Simulation summary

Q: What does r²SCAN+rVV10 give for SrCaMg (P4/nmm)?
A: The bulk elastic modulus is 19 GPa.